Calculated properties

| compound | system | theory | remark | result |
|---|---|---|---|---|
| amorphous InGaZnO4 | In atom (with a share of the trapped electrons; neighbours O at 2.15, 2.20, 2.35 and 2.37 Å; nearest metal Zn at 2.88 Å; 1.84 Å from the defect) at an O vacancy (charge 0; the missing O was bonded to 2 In and 1 Zn; nearest metals Zn at 1.7 Å, In at 1.8 Å, In at 2.2 Å, Zn at 2.7 Å and Zn at 3.1 Å) | r²SCAN | such values missed their lab check, which had only other elements; a learned potential made the glass | ¹¹⁵In NQCC (C_Q) 285 MHz; asymmetry parameter η of the electric field gradient tensor 0.63 |
| amorphous indium gallium zinc oxide with an atomic ratio of In:Ga:Zn = 4:2:3 | In atom (bonded to 6 O; 3.99 Å from the defect) at an O vacancy (charge +2; the missing O was bonded to 1 In, 1 Ga and 1 Zn; nearest metals Zn at 2.2 Å, In at 2.2 Å, Ga at 2.3 Å, Zn at 3.3 Å and In at 3.4 Å) | HSE06 on r2SCAN geometries | such values missed their lab check, which had only other elements; a learned potential made the glass | ¹¹⁵In NQCC (C_Q) -110 MHz |
| amorphous indium gallium zinc oxide with an atomic ratio of In:Ga:Zn = 10:1:1 | In atom (bonded to 6 O; to 5 O without the defect; 3.35 Å from the defect) at an O vacancy (charge +2; the missing O was bonded to 3 In; nearest metals In at 1.7 Å, In at 2.3 Å, In at 2.4 Å, In at 3.1 Å and In at 3.3 Å) | r²SCAN | such values missed their lab check, which had only other elements; a learned potential made the glass; includes a lasting rearrangement of the glass; the sign means little, as η is near 1 | ¹¹⁵In NQCC (C_Q) -267 MHz; asymmetry parameter η of the electric field gradient tensor 0.90 |
| amorphous indium gallium zinc oxide with an atomic ratio of In:Ga:Zn = 5:1:6 | In atom (bonded to 5 O; 2.59 Å from the defect) at an O vacancy holding two H (charge +2; as one H on metal and a hydroxyl; the missing O was bonded to 3 In; nearest metals In at 2.0 Å, In at 2.3 Å, In at 2.6 Å, In at 2.9 Å and In at 3.3 Å) | r²SCAN | such values missed their lab check, which had only other elements; a learned potential made the glass; the sign means little, as η is near 1 | ¹¹⁵In NQCC (C_Q) 154 MHz; asymmetry parameter η of the electric field gradient tensor 0.96 |